Simulation summary

## monoclinic Ag2ZnSiS4 (Pc, No. 7)
PET-OMAD-S (machine-learned potential) results
volume per atom: 20.2 A^3/atom

## Mn4Al3 (I4/mmm)
PET-OMat-S (machine-learned potential) results
shear modulus (VRH average): 107.6 GPa
Young's modulus (Voigt–Reuss–Hill average): 262.6 GPa
elastic constant C11: 282.7 GPa
elastic constant C12: 99.55 GPa
elastic constant C13: 120.3 GPa
elastic constant C33: 185.9 GPa

## orthorhombic ordered Ge1.5Si1.5C2 (Imm2, No. 44), +0.75% shear strain between [010] and [100]
OFR2 results
near-Fermi-level density of states (DOS, window half-width ≈ 0.2 eV): 0.126 states/eV per atom

## C15 ZrCo2 (Fd-3m, No. 227), +1.5% biaxial strain in the (001) plane
EAM (force field) results
remark: without LO-TO splitting
top zone-centre optical mode: 370 cm⁻¹

## B5AlN4P2 (R3), +1% biaxial strain in the (0001) plane
DFT-LDA results
CBM effective mass: 0.82 m0

## tetragonal TiNbCu4Al2 (P4/mmm, No. 123), +1% biaxial strain in the (001) plane
DFT (PBEsol) results
volume per atom: 13.6 A^3/atom

## ZrNiAl-type GdPdAl
DFT (r2SCAN) results
magnetization M: 2.48 μB per atom

## orthorhombic TaCoIrNi (Pmmm, No. 47)
PBEsol+SOC results
magnetization M: 0.16 μB per atom

## monoclinic MnAuSe4 (P2/m, No. 10), spins up-up-down
DFT (r2SCAN) results
remark: doubtful
E − E(FM start): 80.31 meV per Mn atom

## hexagonal SrAuBi (P-6m2, No. 187)
DFT (PBEsol) results
elastic constant C13: 15.81 GPa
elastic constant C33: 55.88 GPa
elastic constant C44: 14.02 GPa
ν_H: 0.317
polycrystalline longitudinal sound velocity: 2.824 km s⁻¹
polycrystalline transverse sound velocity: 1.462 km s⁻¹

## tetragonal UPdSb2 (P4/nmm, No. 129)
hybrid DFT (HSE06) results
remark: doubtful: it includes the strain energy of another functional's geometry
heat of formation: -0.84 eV per atom

## tetragonal Zn2SiTe4 (I-42m, No. 121)
DFT (PBEsol) results
volume per atom: 29.3 A^3/atom